Crystal; Functional; Remark; Electronic density of states near the Fermi level (within about 0.4 eV) [states/eV per atom]
L10 PdCu; LAK; doubtful; 0.520